the aqueous cleavage of the Si-O bond of Si(NH2)(OH)2-OSiH3 (a cluster model of silicon oxynitride) by acid hydrolysis with H3O⁺, 3 further explicit waters, etchant at 1 mol/L, an alternative to the lowest path found, associative path by DLPNO-CCSD(T)/CBS//B3LYP-D4 plus ωB97M-V/SMD solvation (remark: this method missed its lab check) -> ΔG‡(25 °C, largest rise from reactants or any earlier minimum) 40.5 kJ/mol
H<sub>3</sub>O⁺-assisted Si–O bond cleavage by HF in the low-k organosilicate cluster model Si(CH<sub>3</sub>)(OH)<sub>2</sub>-OSiH<sub>3</sub> in aqueous solution, 3 extra explicit H2O, [preassociated etchant] = 1 M, associative mechanism by DLPNO-CCSD(T)/CBS//B3LYP-D4 plus ωB97M-V/SMD solvation (remark: this method missed its lab check) -> ΔG‡(25 °C, largest rise from reactants or any earlier minimum) 71.8 kJ/mol, log10 of the pseudo-first-order Eyring rate constant per bond in s⁻¹ at 25 °C and 1 mol/L preassociated etchant 0.2
OH⁻-induced splitting of Ga(OH)<sub>2</sub>(H<sub>2</sub>O)-PH<sub>2</sub> (GaP model cluster) at its Ga–P bond under aqueous conditions, 4 further explicit waters, etchant at 1 mol/L, an alternative to the lowest path found, hydrolysis by ωB97M-V/C-PCM//B3LYP-D4 (remark: this method missed its lab check; the metal has fewer neighbors than in many solids, so may react far more easily than its film; the metal may hold too few waters; ωB97M-V's barriers on metals are below measured ones) -> ΔG‡(25 °C, largest rise from reactants or any earlier minimum) 112.3 kJ/mol
Si-O cleavage by OH⁻(aq) in a borosilicate glass model (cluster: SiF<sub>3</sub>-OB(OH)<sub>3</sub>⁻), 3 extra explicit H2O, [etchant] = 1 M, second alternative to the lowest path found, associative by LC-ωPBE-D3(BJ)/SMD//B3LYP-D4 (remark: this method missed its lab check; continuum solvation is poor at so high a charge) -> ΔG‡(25 °C, largest rise from reactants or any earlier minimum) 63.5 kJ/mol
aqueous-phase silicon–oxygen bond scission by H<sub>3</sub>PO<sub>4</sub> in silicon oxynitride modeled as the Si(NH<sub>2</sub>)<sub>2</sub>(OH)-OSiH<sub>3</sub> cluster, 3 additional explicit H₂O, etchant at 1 mol L⁻¹, associative reaction path by PBE0-D3(BJ)/SMD//B3LYP-D4 (remark: this method missed its lab check; probably overstates the barrier, as another protonated group would leave first; a lower path may exist) -> ΔG‡(25 °C, largest rise from reactants or any earlier minimum) 76.5 kJ/mol, log10 of the pseudo-first-order Eyring rate constant per bond in s⁻¹ at 25 °C and 1 mol/L etchant -0.6
hydrolysis of Si(OSiH<sub>3</sub>)<sub>2</sub>(OH)-NHSiH<sub>3</sub> (a SiON cluster model) at the Si-N bond by liquid water, 3 additional explicit water molecules, pure water, associative pathway, not the lowest one found by ωB97M-V/C-PCM//B3LYP-D4 (remark: this method missed its lab check; ωB97M-V's Si-N barriers are far below those from measured etch rates) -> ΔG‡(25 °C, largest rise from reactants or any earlier minimum) 92.1 kJ/mol
Si–H bond scission by HF(aq) in the SiH(GeH<sub>3</sub>)F–H cluster model of SiGe, 3 additional explicit H₂O, etchant at 1 mol L⁻¹, associative reaction path by PBE0-D3(BJ)/SMD//B3LYP-D4 (remark: this method missed its lab check) -> ΔG‡(25 °C, largest rise from reactants or any earlier minimum) 57.2 kJ/mol, log10 of the pseudo-first-order Eyring rate constant per bond in s⁻¹ at 25 °C and 1 mol/L etchant 2.8
aqueous reaction in which H<sub>2</sub>SO<sub>5</sub> oxidizes the germanium cluster model GeH(GeH<sub>3</sub>)<sub>2</sub>-H at its Ge–H bond, 1 mol dm⁻³ preassociated etchant, 3 further water molecules treated explicitly, oxidation in one elementary step by PBE0-D3(BJ)/SMD//B3LYP-D4 (remark: this method missed its lab check; B3LYP-D4 and ωB97M-V disagree, so the saddle may be misplaced; ωB97M-V's barriers for Ge and SiGe are far above those from measured etch rates) -> ΔG‡(25 °C, largest rise from reactants or any earlier minimum) 90.5 kJ/mol, log10 of the pseudo-first-order Eyring rate constant per bond in s⁻¹ at 25 °C and 1 mol/L preassociated etchant -3.1
Si-N bond breaking by H2O (HF-assisted, aqueous, Si3N4 cluster model Si(NH<sub>2</sub>)<sub>3</sub>-NHSiH<sub>3</sub>), 3 additional explicit H₂O, etchant at 1 mol L⁻¹, associative reaction path by ωB97M-V/C-PCM//B3LYP-D4 (remark: this method missed its lab check; ωB97M-V's Si-N barriers are far below those from measured etch rates) -> ΔG‡(25 °C, largest rise from reactants or any earlier minimum) 34.3 kJ/mol, log10 of the pseudo-first-order Eyring rate constant per bond in s⁻¹ at 25 °C and 1 mol/L etchant 6.8
acid hydrolysis of the Si–N bond in the silicon nitride cluster model Si(NH<sub>2</sub>)(OH)<sub>2</sub>-NHSiH<sub>3</sub> by H<sub>3</sub>O⁺ in aqueous solution, 3 additional explicit H₂O, etchant at 1 mol L⁻¹, associative reaction path by PBE0-D3(BJ)/SMD//B3LYP-D4 (remark: this method missed its lab check; ωB97M-V's Si-N barriers are far below those from measured etch rates) -> ΔG‡(25 °C, largest rise from reactants or any earlier minimum) 25.7 kJ/mol, log10 of the pseudo-first-order Eyring rate constant per bond in s⁻¹ at 25 °C and 1 mol/L etchant 8.3
aqueous Ge-O scission with HCl as the etching species (Ge(OH)<sub>3</sub>-OSi(OH)<sub>3</sub> cluster for SiGe oxide), 3 more waters included explicitly, 1 mol dm⁻³ etchant with its components already associated, proceeds associatively, not by the lowest path found by r2SCAN-D4/SMD//B3LYP-D4 (remark: this method missed its lab check) -> ΔG‡(25 °C, largest rise from reactants or any earlier minimum) 25.3 kJ/mol
the aqueous cleavage of the Si-N bond of SiF3-NH2 (a cluster model of silicon nitride) by water (helped by H3PO4), 3 further explicit waters, etchant at 1 mol/L, an alternative to the lowest path found, associative path by ωB97M-V/C-PCM//B3LYP-D4 (remark: this method missed its lab check; ωB97M-V's Si-N barriers are far below those from measured etch rates) -> ΔG‡(25 °C, largest rise from reactants or any earlier minimum) 64.3 kJ/mol
the aqueous cleavage of the Si-O bond of Si(OH)3-OPO(OH)2 (a cluster model of phosphosilicate glass) by water (helped by H3PO4), 3 further explicit waters, etchant at 1 mol/L, associative path by r2SCAN-D4/SMD//B3LYP-D4 (remark: this method missed its lab check) -> ΔG‡(25 °C, largest rise from reactants or any earlier minimum) 51.4 kJ/mol, log10 of the pseudo-first-order Eyring rate constant per bond in s⁻¹ at 25 °C and 1 mol/L etchant 3.8
the aqueous oxidation of the Si-H bond of SiH(SiH3)2-H (a cluster model of silicon) by HO2⁻, 3 further explicit waters, etchant at 1 mol/L, multistep oxidation by DLPNO-CCSD(T)/CBS//B3LYP-D4 plus ωB97M-V/SMD solvation (remark: this method missed its lab check) -> ΔG‡(25 °C, largest rise from reactants or any earlier minimum) 71.0 kJ/mol, log10 of the pseudo-first-order Eyring rate constant per bond in s⁻¹ at 25 °C and 1 mol/L etchant 0.4
aqueous cleavage of the In-O bond of In(OH)2(H2O)-OZn(OH)(H2O)2 (a cluster model of an oxide of In, Ga, Zn or Sn, such as IGZO or ITO) by OH⁻, 3 additional explicit water molecules, 1 M etchant, hydrolysis by PBE0-D3(BJ)/SMD//B3LYP-D4 (remark: this method missed its lab check; the metal has fewer neighbors than in many solids, so may react far more easily than its film; the metal may hold too few waters; ωB97M-V's barriers on metals are below measured ones; forms with a further bridge, which can be much lower, were left out) -> ΔG‡(25 °C, largest rise from reactants or any earlier minimum) 34.2 kJ/mol, log10 of the pseudo-first-order Eyring rate constant per bond in s⁻¹ at 25 °C and 1 mol/L etchant 6.8
the aqueous cleavage of the Sn-O bond of Sn(OH)3-OSi(OH)3 (a cluster model of a silicate of Sn) by HCl, 3 further explicit waters, etchant at 1 mol/L, its parts already together, a path on which the metal first binds the new group by r2SCAN-D4/SMD//B3LYP-D4 (remark: this method missed its lab check; the metal has fewer neighbors than in many solids, so may react far more easily than its film; the metal may hold too few waters; ωB97M-V's barriers on metals are below measured ones; forms with a further bridge, which can be much lower, were left out) -> ΔG‡(25 °C, largest rise from reactants or any earlier minimum) 45.8 kJ/mol, log10 of the pseudo-first-order Eyring rate constant per bond in s⁻¹ at 25 °C and 1 mol/L preassociated etchant 4.8
aqueous cleavage of the B-N bond of B(OH)2-NHB(NH2)2 (a cluster model of boron nitride) by water (helped by H3PO4), 3 additional explicit H₂O, etchant at 1 mol L⁻¹, associative reaction path by ωB97M-V/SMD//B3LYP-D4 (remark: this method missed its lab check) -> ΔG‡(25 °C, largest rise from reactants or any earlier minimum) 45.0 kJ/mol, log10 of the pseudo-first-order Eyring rate constant per bond in s⁻¹ at 25 °C and 1 mol/L etchant 4.9, log k<sub>2</sub> (Eyring, per bond, k<sub>2</sub> in M⁻¹ s⁻¹, 25 °C, infinite dilution) 5.8
aqueous-phase reaction in which peroxyacetic acid oxidizes the Ge-Ge bond of the germanium model cluster Ge(GeH<sub>3</sub>)<sub>2</sub>(OH)-GeH<sub>3</sub>, single-step oxidation in 1 M etchant, 3 extra water molecules treated explicitly by LC-ωPBE-D3(BJ)/SMD//B3LYP-D4 (remark: this method missed its lab check; B3LYP-D4 and ωB97M-V disagree, so the saddle may be misplaced; ωB97M-V's barriers for Ge and SiGe are far above those from measured etch rates) -> ΔG‡(25 °C, largest rise from reactants or any earlier minimum) 157.0 kJ/mol, log10 of the pseudo-first-order Eyring rate constant per bond in s⁻¹ at 25 °C and 1 mol/L etchant -14.7
silicon nitride Si-N scission by OH⁻ with N(CH<sub>3</sub>)<sub>4</sub>⁺ (aqueous, cluster model Si(OH)<sub>3</sub>-NHSiH<sub>3</sub>), 3 more waters included explicitly, 1 mol dm⁻³ etchant with its components already associated, proceeds associatively, not by the lowest path found by PBE0-D3(BJ)/SMD//B3LYP-D4 (remark: this method missed its lab check; ωB97M-V's Si-N barriers are far below those from measured etch rates) -> ΔG‡(25 °C, largest rise from reactants or any earlier minimum) 68.4 kJ/mol
aqueous-phase reaction in which peroxyacetic acid oxidizes the Ge-Ge bond of the germanium model cluster GeH(GeH<sub>3</sub>)<sub>2</sub>-GeH<sub>3</sub>, single-step oxidation in 1 M etchant, 3 extra water molecules treated explicitly by r2SCAN-D4/SMD//B3LYP-D4 (remark: this method missed its lab check; B3LYP-D4 and ωB97M-V disagree, so the saddle may be misplaced; ωB97M-V's barriers for Ge and SiGe are far above those from measured etch rates) -> ΔG‡(25 °C, largest rise from reactants or any earlier minimum) 90.3 kJ/mol, log10 of the pseudo-first-order Eyring rate constant per bond in s⁻¹ at 25 °C and 1 mol/L etchant -3.0
aqueous cleavage of the Zn-O bond of Zn(OH)(H2O)2-OGa(OH)2(H2O) (a cluster model of an oxide of In, Ga, Zn or Sn, such as IGZO or ITO) by acid hydrolysis with H3O⁺, 3 additional explicit water molecules, 1 M etchant, hydrolysis by ωB97M-V/SMD//B3LYP-D4 (remark: this method missed its lab check; the metal has fewer neighbors than in many solids, so may react far more easily than its film; the metal may hold too few waters; ωB97M-V's barriers on metals are below measured ones; forms with a further bridge, which can be much lower, were left out) -> ΔG‡(25 °C, largest rise from reactants or any earlier minimum) 21.1 kJ/mol, log10 of the pseudo-first-order Eyring rate constant per bond in s⁻¹ at 25 °C and 1 mol/L etchant 9.1
OH⁻-induced splitting of Ge(SiH<sub>3</sub>)<sub>3</sub>-SiH<sub>3</sub> (SiGe model cluster) at its Ge–Si bond under aqueous conditions, extra explicit H2O: 3, etchant: 1 mol/L, pathway: direct, no adduct by LC-ωPBE-D3(BJ)/SMD//B3LYP-D4 (remark: this method missed its lab check; ωB97M-V's barriers for Ge and SiGe are far above those from measured etch rates) -> ΔG‡(25 °C, largest rise from reactants or any earlier minimum) 145.6 kJ/mol, log10 of the pseudo-first-order Eyring rate constant per bond in s⁻¹ at 25 °C and 1 mol/L etchant -12.7
aqueous cleavage of the Si-O bond of Si(CH3)-O at a corner of the cage Si4O6, whose other corners bear H (a cluster model of a low-k organosilicate) by H3PO4, 3 additional explicit H₂O, etchant at 1 mol L⁻¹, associative reaction path by LC-ωPBE-D3(BJ)/SMD//B3LYP-D4 (remark: this method missed its lab check) -> ΔG‡(25 °C, largest rise from reactants or any earlier minimum) 65.7 kJ/mol, log10 of the pseudo-first-order Eyring rate constant per bond in s⁻¹ at 25 °C and 1 mol/L etchant 1.3
the aqueous oxidation of the Si-Si bond of Si(OH)3-SiH3 (a cluster model of silicon) by HO2⁻, 1 further explicit water, etchant at 1 mol/L, multistep oxidation by LC-ωPBE-D3(BJ)/SMD//B3LYP-D4 (remark: this method missed its lab check; with so few waters the separated reactants lie too high, so the etchant seems too reactive) -> ΔG‡(25 °C, largest rise from reactants or any earlier minimum) 51.2 kJ/mol, log10 of the pseudo-first-order Eyring rate constant per bond in s⁻¹ at 25 °C and 1 mol/L etchant 3.8
aqueous-phase Si–C scission by HF<sub>2</sub>⁻ in the Si(CH<sub>2</sub>SiH<sub>3</sub>)(OH)<sub>2</sub>-CH<sub>2</sub>SiH<sub>3</sub> cluster model of SiC or SiCO, 3 additional explicit H₂O, etchant at 1 mol L⁻¹, associative reaction path by r2SCAN-D4/SMD//B3LYP-D4 (remark: this method missed its lab check) -> ΔG‡(25 °C, largest rise from reactants or any earlier minimum) 135.5 kJ/mol, log10 of the pseudo-first-order Eyring rate constant per bond in s⁻¹ at 25 °C and 1 mol/L etchant -10.9
the aqueous cleavage of the Ge-Si bond of Ge(SiH3)(OH)2-SiH3 (a cluster model of SiGe) by F⁻, 2 further explicit waters, etchant at 1 mol/L, an alternative to the lowest path found, direct path with no adduct by r2SCAN-D4/SMD//B3LYP-D4 (remark: this method missed its lab check; rough, as a constrained structure stands in for a saddle; ωB97M-V's barriers for Ge and SiGe are far above those from measured etch rates) -> ΔG‡(25 °C, largest rise from reactants or any earlier minimum) 103.7 kJ/mol
reaction of the OH⁻ ion with Si(GeH<sub>3</sub>)<sub>2</sub>F-H (a cluster model of SiGe) in water that breaks the Si-H bond, 3 additional explicit H₂O, etchant at 1 mol L⁻¹, associative reaction path by PBE0-D3(BJ)/SMD//B3LYP-D4 (remark: this method missed its lab check) -> ΔG‡(25 °C, largest rise from reactants or any earlier minimum) 50.4 kJ/mol, log10 of the pseudo-first-order Eyring rate constant per bond in s⁻¹ at 25 °C and 1 mol/L etchant 4.0
breaking of the Al–O bond in the [Al(OH)<sub>3</sub>-OSi(OH)<sub>3</sub>]⁻ cluster model of aluminum silicate by aqueous HF<sub>2</sub>⁻, plus 3 explicit H2O, etchant conc. 1 M, route beginning with attachment of the incoming group to the metal by ωB97M-V/C-PCM//B3LYP-D4 (remark: this method missed its lab check; continuum solvation is poor at so high a charge; the metal has fewer neighbors than in many solids, so may react far more easily than its film; the metal may hold too few waters; ωB97M-V's barriers on metals are below measured ones; forms with a further bridge, which can be much lower, were left out) -> ΔG‡(25 °C, largest rise from reactants or any earlier minimum) 43.8 kJ/mol, log10 of the pseudo-first-order Eyring rate constant per bond in s⁻¹ at 25 °C and 1 mol/L etchant 5.1
Ge-Si bond oxidation in an aqueous medium with HO<sub>2</sub>⁻ as the oxidant (SiGe represented by a Ge(OH)<sub>3</sub>-SiH<sub>3</sub> cluster), 1 M etchant, +3 explicit H2O, multi-step oxidation by LC-ωPBE-D3(BJ)/SMD//B3LYP-D4 (remark: this method missed its lab check; ωB97M-V's barriers for Ge and SiGe are far above those from measured etch rates) -> ΔG‡(25 °C, largest rise from reactants or any earlier minimum) 93.7 kJ/mol, log10 of the pseudo-first-order Eyring rate constant per bond in s⁻¹ at 25 °C and 1 mol/L etchant -3.6
the aqueous cleavage of the Ga-P bond of Ga(OH)2(H2O)-PH2 (a cluster model of GaP) by water, 6 further explicit waters, in pure water, hydrolysis by LC-ωPBE-D3(BJ)/SMD//B3LYP-D4 (remark: this method missed its lab check; the metal has fewer neighbors than in many solids, so may react far more easily than its film; the metal may hold too few waters; ωB97M-V's barriers on metals are below measured ones) -> ΔG‡(25 °C, largest rise from reactants or any earlier minimum) 51.2 kJ/mol, log10 of the pseudo-first-order Eyring rate constant per bond in s⁻¹ at 25 °C in pure water 3.8
aqueous-phase scission of the gallium–oxygen bond in Ga(OH)F(H<sub>2</sub>O)-OGa(OH)<sub>2</sub>(H<sub>2</sub>O) (a molecular model for Ga<sub>2</sub>O<sub>3</sub>) by H<sub>3</sub>PO<sub>4</sub>, alternative path (not the lowest found) with the incoming ligand adding to the metal first, 3 extra explicit waters, 1 M etchant by ωB97M-V/SMD//B3LYP-D4 (remark: this method missed its lab check; the metal has fewer neighbors than in many solids, so may react far more easily than its film; the metal may hold too few waters; ωB97M-V's barriers on metals are below measured ones; forms with a further bridge, which can be much lower, were left out) -> ΔG‡(25 °C, largest rise from reactants or any earlier minimum) 50.7 kJ/mol
aqueous cleavage of the B-N bond of B(OH)2-NHBH2 (a cluster model of boron nitride) by acid hydrolysis with H3O⁺, 3 additional explicit H₂O, etchant at 1 mol L⁻¹, associative reaction path by ωB97M-V/C-PCM//B3LYP-D4 (remark: this method missed its lab check; probably too high, as the hydronium must stay beside the bond) -> ΔG‡(25 °C, largest rise from reactants or any earlier minimum) 110.8 kJ/mol, log10 of the pseudo-first-order Eyring rate constant per bond in s⁻¹ at 25 °C and 1 mol/L etchant -6.6